r²SCAN gives vacancy-assisted osmium migration in AlRu in Pm-3m, cubic (on the Al sublattice, in a pair with one Al vacancy) (remark: not checked against measurements; the vacancy wasn't relaxed in its final electronic state; in the lowest pair an atom of Ru has filled the Al vacancy and left its own site empty) a solute–vacancy binding energy (positive = attractive) of 0.64 eV.